At the DFT (LDA) level, PbSi6C3Ge4 (Imm2, orthorhombic) shows a density of states within about 0.4 eV of the Fermi level of 0.201 states/eV per atom. At the LMBJ level, B8N2AsP3Sb2 (C2, monoclinic) (remark: doubtful) shows a hole mass (harmonic mean over directions) of 0.504 m_e. At the DFT-HSE06 level, VZnCd2Pb3 (C2/m, monoclinic) (remark: not the ground state) shows a net moment of 0.5 μB/atom. At the EV93 level, TiTa2Nb4 (C2/m, monoclinic) shows a density of states within about 0.2 eV of the Fermi level of 1.434 states/eV per atom. According to SOGGA, Mn3Co4Ga (P4/mmm, tetragonal) has a net moment of 1.5 μB/atom. According to DFT-HSE06, Ba5P2OSe (P4/mmm, tetragonal) has an elastic constant C33 of 75.80 GPa, an elastic constant C44 of 20.31 GPa, a Poisson's ratio (Hill average) of 0.256, a longitudinal speed of sound in a polycrystal of 3.943 km/s, a transverse speed of sound in a polycrystal of 2.259 km/s and an elastic Debye temperature of 231.6 K. According to PBEsol+D3(BJ), Ba4Zn2N2AsP (Pm, monoclinic) has a calculated smallest direct gap of 0.776 eV. At the DFT-PBEsol level, Ga2Al3O8 (C2/m, monoclinic) shows an energy of formation of -2.5 eV/atom. According to MS-B86bl, CdZn2STe2 (C222) (+2% biaxial strain in the (001) plane, other dimensions held) has a density of states within about 0.2 eV of the Fermi level of 0.011 states/eV per atom. At the DFT-r2SCAN level, BaSrHfS4 (Cmmm, orthorhombic) (remark: doubtful) shows a mean electron mass of 0.27 m_e. According to PBE+U, Au2Ni2V2O11 (C2/m, monoclinic) has a largest spin moment on one atom of 1.300 μB. At the DFT-r2SCAN level, Hf3TiFe4 (P4/mmm, tetragonal) shows an elastic constant C33 of 380.9 GPa, an elastic constant C44 of 83.53 GPa, a Poisson's ratio (Hill average) of 0.263, a longitudinal speed of sound in a polycrystal of 5.327 km/s, a transverse speed of sound in a polycrystal of 3.021 km/s and an elastic Debye temperature of 409.0 K. At the HSE06+D3 level, Xe (Im-3m, cubic) (at 1.5 GPa) shows an onset of strong absorption (10 per μm) of 8.271 eV, a reflectance at 589 nm of 5.326 %, a refractive index at 589 nm of 1.600, an extinction coefficient at 589 nm of 0.000, a refractive index at 193 nm of 1.817 and an extinction coefficient at 193 nm of 0.000. In experiments on Xe (solid, Fm-3m) at ambient pressure, the refractive index is 1.443 (at 546.1 nm, solid at the triple point). According to DFT-PBEsol, Ba2VO3 (C2/m, monoclinic) has an energy of formation of -2.1 eV/atom. At the r²SCAN+rVV10 level, HfTi2Se6 (C2/m, monoclinic) shows a density of 5.949 g/cm³, a mean distance to the nearest neighbour of 2.565 Å, a lattice constant a of 13.77 Å, a lattice constant b of 3.628 Å, a lattice constant c of 8.750 Å and a β of the conventional cell of 107.2 °. At the r²SCAN+D3(BJ) level, Ti2Pt3S4Se6 (P3m1, trigonal) shows a density of states within about 0.4 eV of the Fermi level of 0.265 states/eV per atom.